Simulation summary

Q: What does PBEsol ΔSCF on r²SCAN+rVV10 geometries give for a surface W atom (bonded to 10 W, and to O of the adsorbate; level with the adsorbate-free surface's top heavy atom; one of 3 alike) beside the adsorbed product of the step MoO2Cl2 → MoOCl2* + O* on bare W(110) (coverage 0.88 per nm²) (remark: its lab check passed, but had no case like this; the product may have lower forms)?
A: The Fermi-referenced W 4f7/2 XPS binding energy calibrated to a single measured peak is 31.43 eV and the ΔE_B(W 4f7/2) relative to the substrate line is 0.04 eV.